r2SCAN run on Pt2PdIn [P4/mmm, tetragonal] finished: superconducting transition temperature for μ* = 0.10 = 0.36 K, superconducting transition temperature for μ* = 0.16 = 0.00 K
r2SCAN run on CaPtIn2 [Cmcm, orthorhombic] finished: superconducting transition temperature for μ* = 0.10 = 0.00 K, superconducting transition temperature for μ* = 0.16 = 0.00 K
r2SCAN run on Y3RhZn2 [Cmmm, orthorhombic] finished: superconducting transition temperature for μ* = 0.10 = 0.45 K, superconducting transition temperature for μ* = 0.16 = 0.00 K
PBEsol+SOC run on Hf6Al2N [Fm-3m, cubic] finished: superconducting transition temperature for μ* = 0.10 = 5.0 K, superconducting transition temperature for μ* = 0.16 = 2.7 K
r2SCAN run on LaAg2 [Imma, orthorhombic] finished: superconducting transition temperature for μ* = 0.10 = 1.5 K, superconducting transition temperature for μ* = 0.16 = 0.57 K
r2SCAN run on L12 LaPd3 [Pm-3m, cubic] finished: superconducting transition temperature for μ* = 0.10 = 0.00 K, superconducting transition temperature for μ* = 0.16 = 0.00 K
PBEsol+SOC run on TaMoC [P4/nmm, tetragonal] finished: superconducting transition temperature for μ* = 0.10 = 14 K, superconducting transition temperature for μ* = 0.16 = 9.5 K
PBEsol run on Zr2S [Pnnm, orthorhombic] finished: superconducting transition temperature for μ* = 0.10 = 0.69 K, superconducting transition temperature for μ* = 0.16 = 0.00 K
PBEsol+SOC run on Pt2RhSn [P4/mmm] finished: superconducting transition temperature for μ* = 0.10 = 0.40 K, superconducting transition temperature for μ* = 0.16 = 0.00 K
r2SCAN run on Ba2Zn [I4/mmm, tetragonal] finished: superconducting transition temperature for μ* = 0.10 = 0.92 K, superconducting transition temperature for μ* = 0.16 = 0.26 K
r2SCAN run on ordered TiGe0.5Si1.5 [C222_1, orthorhombic] finished: superconducting transition temperature for μ* = 0.10 = 0.30 K, superconducting transition temperature for μ* = 0.16 = 0.00 K
r2SCAN run on Cu3Al [P6_3/mmc, hexagonal] finished: superconducting transition temperature for μ* = 0.10 = 0.00 K, superconducting transition temperature for μ* = 0.16 = 0.00 K
PBEsol+SOC run on Y3Rh2PdSn3 [P-62m] finished: superconducting transition temperature for μ* = 0.10 = 0.00 K, superconducting transition temperature for μ* = 0.16 = 0.00 K
r2SCAN run on Pb [Fm-3m] finished: superconducting transition temperature for μ* = 0.10 = 7.5 K, superconducting transition temperature for μ* = 0.16 = 6.0 K
PBEsol+SOC run on CaAu4Cd2 [I4/mmm, tetragonal] finished: superconducting transition temperature for μ* = 0.10 = 0.00 K, superconducting transition temperature for μ* = 0.16 = 0.00 K
r2SCAN run on Hf2InC MAX phase finished: superconducting transition temperature for μ* = 0.10 = 0.00 K, superconducting transition temperature for μ* = 0.16 = 0.00 K
r2SCAN run on LaNiCu4 [P-6m2, hexagonal] finished: superconducting transition temperature for μ* = 0.10 = 0.00 K, superconducting transition temperature for μ* = 0.16 = 0.00 K
r2SCAN run on Sc3As2Te [I4/mmm] finished: superconducting transition temperature for μ* = 0.10 = 0.00 K, superconducting transition temperature for μ* = 0.16 = 0.00 K